Calculated properties

GGA-PBEsol run on Si3Ge2Sn (space group P3m1), V_Si× defect (next to 1 Si and 3 Sn), 24-atom cell, from the pure elements finished: formation energy = 1.24 eV
GGA-PBEsol run on YRu3B2 (space group P6/mmm), neutral Y vacancy, 36-atom cell, from the pure elements finished: formation energy = 4.46 eV
GGA-PBE run on barium silver antimonide BaAg4Sb2 (space group R-3m), V_Ag× defect (7-fold site), 28-atom cell, from the pure elements (remark: doubtful: it includes the strain energy of another functional's geometry) finished: formation energy = 0.24 eV
RPBE run on SnGeSi2O8 (space group Cmmm), Ge_Si× defect, 24-atom cell, from the pure elements finished: formation energy = 2.49 eV
GGA-PBEsol run on ordered Ga0.5Al0.5Te, Al_Ga× defect in a sheet, under -0.8% of biaxial strain in its plane, 36-atom cell, from the pure elements finished: formation energy = 0.02 eV
r²SCAN run on AgCuAl (space group Imm2), neutral Ag vacancy, 27-atom cell, from the pure elements (remark: doubtful: it includes the strain energy of another functional's geometry) finished: formation energy = 0.76 eV
GGA-PBEsol run on Hf8C3N5 (space group P-1), V_Hf× defect (site 2 of 4), 32-atom cell, from the pure elements finished: formation energy = 5.37 eV
r²SCAN+rVV10 run on GeSe2 (space group P-3m1), V_Se× defect, 27-atom cell, Se-rich (remark: doubtful: it includes the strain energy of another functional's geometry) finished: formation energy = 0.59 eV